1. cadmium selenide (CdSe) (F-43m, No. 216), in shear on (111) along [1-10], other stresses relaxed: r²SCAN strain normal to the plane (at 21% shear strain) -0.9 %, strain normal to the plane (at 24.5% shear strain) -1.4 %, strain normal to the plane (at 28% shear strain) -1.9 %, strain normal to the plane (at 31.5% shear strain) -2.4 %, strain normal to the plane (at 35% shear strain) -2.9 %, strain normal to the plane (at 36.8% shear strain) -3.2 %
2. Ge (Fd-3m, No. 227), ordered alloy formed by replacing 1 out of every 16 Ge atoms with As, neutral Ge15As cell of symmetry F-43m, in shear on (111) along [11-2], other stresses relaxed: r²SCAN strain normal to the plane (at 21% shear strain) 0.8 %, strain normal to the plane (at 24.5% shear strain) 0.7 %, strain normal to the plane (at 28% shear strain) 0.5 %, strain normal to the plane (at 31.5% shear strain) 0.2 %, strain normal to the plane (at 33.2% shear strain) 0.1 %, strain normal to the plane (at 35% shear strain) -0.1 %